Simulation summary

rev-vdW-DF2//r2SCAN+rVV10 run on amorphous HfO2 with 6.7 OH per nm², reaction [C6H5N]H* + Hf(NMe2)4 → [C6H5N]Hf(NMe2)3* + HNMe2 (Hf(NMe2)4 = tetrakis(dimethylamido)hafnium) at a full inhibitor layer of aniline (bound by aniline + OH* → C6H6N* + H2O; 4.2 per nm²), less one molecule per cell,, 1.19 nm² cell (remark: not checked against measurements; one patch of a glass that a learned potential made) finished: E_TS − E(separated reactants) = 0.58 eV, activation energy from the adsorbed state = 1.32 eV, reaction energy before product desorption, relative to the separated reactants = 0.24 eV, ΔE_rxn (separated reactants → separated products) = 0.07 eV
optB88-vdW//r2SCAN+rVV10 run on amorphous SiO2 surface bearing 4.1 OH groups per nm², reaction [CH3O3S]* + Ru(EtCp)2 → EtCp* + [CH3O3S]Ru(EtCp) (Ru(EtCp)2 = bis(ethylcyclopentadienyl)ruthenium) at a full inhibitor layer of methanesulfonic acid (bound by MeSO3H + OH* → CH3SO3* + H2O; 3.4 per nm²), less one molecule per cell,, A = 1.45 nm² per cell (remark: not checked against measurements; from a constrained structure, not a true saddle; one patch of a glass that a learned potential made; the constraint may raise the top; the slab has a lower form) finished: E_TS − E(separated reactants) = 2.47 eV, activation energy from the adsorbed state = 3.62 eV
HSE06-D3(BJ)//r2SCAN+rVV10 run on amorphous Si3N4 with 4.3 NH2 and 4.3 NH per nm², reaction [C2H2N3]* + Ru(EtCp)2 → EtCp* + [C2H2N3]Ru(EtCp) (Ru(EtCp)2 = bis(ethylcyclopentadienyl)ruthenium) at a full inhibitor layer of 1,2,4-triazole (bound by triazole + NH2* → C2H2N3* + NH3; 3.4 per nm²), less one molecule per cell,, 1.16 nm² cell (remark: not checked against measurements; from a constrained structure, not a true saddle; its edge-sharing tetrahedra may be unusually reactive; one patch of a glass that a learned potential made; the slab has a lower form) finished: E_TS − E(separated reactants) = 4.80 eV, activation energy from the adsorbed state = 5.93 eV
r2SCAN+rVV10 run on bare Ru(0001), reaction Mo(PhEt)2 → C16H19Mo* + H* (by C-H scission; Mo(PhEt)2 = bis(ethylbenzene)molybdenum), 1.01 nm² cell (remark: this method missed its lab check on barriers; a structure isn't fully relaxed; crowded by its periodic images) finished: E_TS − E(separated reactants) = -3.04 eV